Computed values

With r2SCAN, we obtain for Bi₂Pd₅Sr in Immm, orthorhombic a minimum palladium–bismuth bond distance d_min of 2.69 Å and a minimum strontium–palladium bond distance d_min of 3.34 Å.
Calculations on Co₄YB in P6/mmm, hexagonal with r2SCAN yield a minimum cobalt–boron bond distance d_min of 2.05 Å, a first-neighbor distance r(Co–Co) of 2.42 Å and a minimum yttrium–cobalt bond distance d_min of 2.90 Å.
Calculations on Al₆HfSc₂ in P6/mmm, hexagonal with r2SCAN yield a first-neighbor distance r(Al–Al) of 2.56 Å, a minimum hafnium–aluminum bond distance d_min of 3.00 Å and a minimum scandium–aluminum bond distance d_min of 3.01 Å.
Calculations on Pt₃Sc in P6₃/mmc, hexagonal with r2SCAN yield a first-neighbor distance r(Pt–Pt) of 2.74 Å and a minimum scandium–platinum bond distance d_min of 2.81 Å.
Calculations on Pd₂BiBa₃O₉ in C2/c, monoclinic with r2SCAN yield a minimum palladium–oxygen bond distance d_min of 2.02 Å, a minimum bismuth–oxygen bond distance d_min of 2.14 Å and a minimum barium–oxygen bond distance d_min of 2.74 Å.
With r2SCAN, we obtain for β-BiBO a minimum boron–oxygen bond distance d_min of 1.36 Å and a minimum bismuth–oxygen bond distance d_min of 2.23 Å.
With r2SCAN, we obtain for Mg₇Sc₂ in P-31m, trigonal a first-neighbor distance r(Mg–Mg) of 3.17 Å and a minimum scandium–magnesium bond distance d_min of 3.19 Å.
With r2SCAN, we obtain for ScTi2NbN4 in P2/m a minimum titanium–nitrogen bond distance d_min of 2.13 Å, a minimum niobium–nitrogen bond distance d_min of 2.20 Å and a minimum scandium–nitrogen bond distance d_min of 2.20 Å.
Calculations on cobalt diphosphide (CoP₂) in Pnnm, orthorhombic with r2SCAN yield a first-neighbor distance r(P–P) of 2.22 Å and a minimum cobalt–phosphorus bond distance d_min of 2.23 Å.
With r2SCAN, we obtain for InZn₄Pt₃La₂ in P-4m2, tetragonal a minimum platinum–zinc bond distance d_min of 2.54 Å, a minimum zinc–indium bond distance d_min of 2.65 Å and a minimum lanthanum–platinum bond distance d_min of 3.19 Å.
With r²SCAN+U+rVV10, we obtain for FeMnTl₂Cl₆ in C2/m, monoclinic a minimum iron–chlorine bond distance d_min of 2.42 Å, a minimum manganese–chlorine bond distance d_min of 2.49 Å and a minimum thallium–chlorine bond distance d_min of 3.24 Å.
Calculations on InCuPd₂ in Pmmn, orthorhombic with r2SCAN yield a minimum palladium–copper bond distance d_min of 2.70 Å and a minimum palladium–indium bond distance d_min of 2.71 Å.
Calculations on CoMnGe in Ima2, orthorhombic with r2SCAN yield a minimum cobalt–germanium bond distance d_min of 2.34 Å and a minimum manganese–germanium bond distance d_min of 2.52 Å.
Calculations on C17H13ClN4O in P-1 with r²SCAN+rVV10 yield a minimum hydrogen–oxygen bond distance d_min of 0.97 Å, a minimum hydrogen–nitrogen bond distance d_min of 1.03 Å, a minimum carbon–hydrogen bond distance d_min of 1.08 Å, a minimum carbon–nitrogen bond distance d_min of 1.16 Å, a first-neighbor distance r(C–C) of 1.37 Å and a minimum carbon–chlorine bond distance d_min of 1.74 Å.
Calculations on CaAu2Ge2 in I4/mmm with r2SCAN yield a first-neighbor distance r(Ge–Ge) of 2.43 Å, a minimum gold–germanium bond distance d_min of 2.61 Å and a minimum calcium–germanium bond distance d_min of 3.37 Å.
With r²SCAN+rVV10, we obtain for Y₃Te₂S in I4/mmm, tetragonal a minimum yttrium–sulfur bond distance d_min of 2.60 Å and a minimum yttrium–tellurium bond distance d_min of 3.00 Å.